With rVV10+U, we obtain for CuTlO2 (No. 166) (remark: doubtful) a density of states within about 0.2 eV of the Fermi level of 0.210 states/eV per atom.